Within r²SCAN, the (100) facet of Li3WO4 (space group P2/c, no. 13) (remark: may be polar) is found to have a surface energy σ of 0.80 J/m2.
The (111) surface of Tl3LaO6 (space group Ia-3) was studied in r²SCAN, where its surface energy σ equals 0.57 J/m2.
The (001) facet of Ag2MgSiSe3S (space group Cm, no. 8) was studied in r²SCAN (remark: may be polar), where its surface energy σ equals 1.02 J/m2.
The (111) facet of LiRh2Ge (space group Fm-3m, no. 225) was studied in r²SCAN, where its surface energy σ equals 1.85 J/m2.
The (20-3) surface of Pd5Ge (space group C2/m) was studied in RPBE, where its surface energy σ equals 1.12 J/m2.
Within r2SCAN+rVV10, the (150) facet of BaRhAs2 (space group Cmcm, no. 63) is found to have a surface energy σ of 0.89 J/m2.
Within r2SCAN+rVV10, the (010) facet of AuGeTe (space group Pca2_1, no. 29) is found to have a surface energy σ of 0.37 J/m2.
The (110) surface of Li2Cr2O7 (space group C2/c) (no spin) was studied in r²SCAN, where its surface energy σ equals 0.26 J/m2.